Task: estimate the r2SCAN+rVV10 result for the band of the Hf-O stretch of O bonded to two Hf and Ru (mixed with the antisymmetric Hf-O stretch of O bonded to three Hf and Ru; Ru-O stretch of O bonded to two Hf and Ru; the higher in wavenumber of 2 such; one mode per cell) at the reacting site after the step O-H* + RuCp2 → O-Ru(C5H5)* + CpH on (-111) facet of monoclinic HfO<sub>2</sub> hydroxylated to 2.3 terminal and 2.3 bridging OH sites per nm² (simulation cell of 1.3 nm²) (remark: the product may have lower forms; less sure, as it couples to atoms that were held).
Answer: proportion of the band due to the named motion 45 %